Simulation summary

crystal	symmetry	system	method	remark	ΔE_sub [eV]
Ti3Pd5	P4/mmm	Li substituting for Ti (next to 9 Pd and 5 Ti), 1 in 12	r2SCAN	-	0.59
HfTiAl2	P4/mmm	Zr substituting for Hf, 1 in 8	BEEF-vdW	doubtful: it includes the strain energy of another functional's geometry	-0.19
Cu₄O₃	I4₁/amd, tetragonal	P substituting for Cu (P_Cu) (4-fold site), 1 in 16	BEEF-vdW	doubtful: it includes the strain energy of another functional's geometry	-1.28
Ba2BiTaO6	R-3	Zr substituting for Ba, 1 in 6	PBEsol	-	1.50
antiperovskite InSc₃N	Pm-3m, cubic	Be substituting for In (Be_In), 1 in 8	SG4	-	1.73
Ga₄AuPt₃Ba₂	P-4m2, tetragonal	Pd substituting for Pt (Pd_Pt) (4-fold site), 1 in 12	r2SCAN	-	0.21
L12 Co₃V	-	Rh substituting for Co (Rh_Co), 1 in 24	GAM	-	-0.35
CuAl3P2Se2	P-4m2	S substituting for P, 1 in 8	r2SCAN	-	0.64
cubic antiperovskite AlLa₃N	-	Ga substituting for Al (Ga_Al), 1 in 8	r2SCAN+SOC	-	-0.35
Ti2Ru3Ni2Al3	P4mm	Pt substituting for Ni (next to 4 Al, 4 Ni, 2 Ru and 4 Ti), 1 in 8	HSE06	-	-1.29
ZrSiP₂	P1, triclinic	Te substituting for P (Te_P) (next to 1 Si), 1 in 14	HSE06	-	1.80
Pd2Sn3	P63/mmc	In substituting for Pd, 1 in 12	mBEEF	doubtful: it includes the strain energy of another functional's geometry	1.78
wolframite-type MoMgO₄	-	Ru substituting for Mg (Ru_Mg), 1 in 4	WC	doubtful: it includes the strain energy of another functional's geometry	5.12
CaNi2P2O8	R-3	Sr substituting for Ca, 1 in 4	r2SCAN+rVV10	-	-0.67
Al₄CuPd₂	P4/mmm, tetragonal	Cd substituting for Al (Cd_Al), 1 in 16	PET-OMAD-S (machine-learned potential)	-	0.80
AgCr₂S₄	I4₁/amd, tetragonal	Zn substituting for Ag (Zn_Ag), 1 in 4	SevenNet-l3i5 (machine-learned potential)	-	-1.62
Ag₂MgTeSe₄	Imma, orthorhombic	Li substituting for Mg (Li_Mg), 1 in 4	SevenNet-l3i5 (machine-learned potential)	-	0.62
In₃AuPd₅	P6₃/mcm, hexagonal	Li substituting for Pd (Li_Pd) (14-fold site), 1 in 20	HSE06	-	-0.01
Nb₅Te₄	I4/m, tetragonal	Ga substituting for Nb (Ga_Nb) (12-fold site), 1 in 25	PBEsol	-	1.08
Ag₂Pd₉Mo	P4/mmm, tetragonal	In substituting for Ag (In_Ag), 1 in 4	vdW-DF-C09	doubtful: it includes the strain energy of another functional's geometry	-1.68
Se₂S	P2₁, monoclinic	Cl substituting for Se (Cl_Se) (site 2 of 2), 1 in 24	PET-OMat-S+D3(BJ) (machine-learned potential)	-	0.13
AgC₄N₃	Ima2, orthorhombic	Br substituting for Ag (Br_Ag), 1 in 4	HSE06	doubtful: it includes the strain energy of another functional's geometry	1.64
famatinite (Cu₃SbS₄)	-	Re substituting for Cu (Re_Cu) (site 1 of 2), 1 in 12	LDA	doubtful: it includes the strain energy of another functional's geometry	1.06
Heusler HfNi2Al	Fm-3m	Ti substituting for Hf, 1 in 8	r2SCAN	-	0.03
BiSn₃Sc₂	I4₁/amd, tetragonal	Sb substituting for Sn (Sb_Sn) (next to 2 Bi, 6 Sc and 4 Sn), 1 in 12	HSE06	-	-0.22
L12 PdCu3	Pm-3m	Bi substituting for Cu, 1 in 24	LDA	doubtful: it includes the strain energy of another functional's geometry	0.77
Sn₃ZrSe₈	P2/m, monoclinic	In substituting for Sn (In_Sn) (site 1 of 2), 1 in 9	r2SCAN+D3(BJ)-ATM	doubtful: it includes the strain energy of another functional's geometry	0.33
Al₂MgO₄	I4₁/amd, tetragonal	As substituting for O (As_O), 1 in 16	HSE06	doubtful: it includes the strain energy of another functional's geometry	10.12
Al₂Sc₂Y₃N₇	C2/m, monoclinic	S substituting for N (S_N) (next to 3 Al and 3 Y), 1 in 21	LDA	doubtful: it includes the strain energy of another functional's geometry	0.48
Al₄GaBP₆	P1, triclinic	Cd substituting for Al (Cd_Al) (site 2 of 4), 1 in 8	HSE06	doubtful: it includes the strain energy of another functional's geometry	2.32
Zr₂HfC₃	I4/mmm, tetragonal	O substituting for C (O_C) (next to 4 Hf and 2 Zr), 1 in 15	HSE06	doubtful: it includes the strain energy of another functional's geometry	-4.40
SnHfSrRaO₆	F-43m, cubic	Cs substituting for Ra (Cs_Ra), 1 in 4	r2SCAN	-	5.30